Simulation summary

compound; symmetry; system; theory; remark; computed band gap E_g [eV]; measured
Nb2Pd; I4/mcm; -; HSE12; -; 0.00; -
Pb2SnS2Te; P-3m1, no. 164; at a pressure of 6 GPa; CAM-B3LYP; doubtful: the run may have ended in a false, metastable or unconverged electronic or spin state; 0.29; -
TiSeTe; P-3m1, no. 164; -; HISS; -; 0.00; -
Ag2Au; Cmcm, no. 63; -; r²SCAN-L; -; 0.00; -
TiS2; Cm, no. 8; -; HSE06+D3(BJ); doubtful; 0.34; TiS2 (C6, P-3m1): optical gap = 0.7 eV (298 K, Ti1+xS2, x near 0)
Hf6PtAl2; P-62m, no. 189; at a pressure of 8 GPa; r²SCAN; -; 0.00; -
HgGa4P4Se; R3m, no. 160; (0001) biaxial strain, ε = -0.75%; r²SCAN+D3(BJ); -; 1.26; -
B2 NiMn; Pm-3m; +0.8% uniaxial strain along [110]; r²SCAN; -; 0.00; unstrained NiMn (L1_0, P4/mmm): band gap = 0 eV (a metal, no gap)
CsRbTe; F-43m, no. 216; -; GW (G0W0 from HSE06); -; 3.38; -
B4 MgS; -; -; HSE06; -; 4.53; -
Sc3ZnAl2; P4/mmm, no. 123; (110) biaxial strain, ε = +1.5%; HSE06; -; 0.00; -
PbSi2Ge2; Cm, no. 8; -; HSE12s; doubtful; 0.25; -
PbGe2Si5; Cm; on the lattice of Sn2PbSi5; HSE06; -; 0.31; -
RbNa2H3; Immm, no. 71; -; DD-RSH-CAM+SOC; -; 5.66; -
Mg2BiAsO6; Cmcm, no. 63; -; r²SCAN; -; 4.08; -
ordered Sc0.5Ga0.25Al0.25N; I-4, no. 82; (001) biaxial strain, ε = +2.4%; WC; -; 2.72; -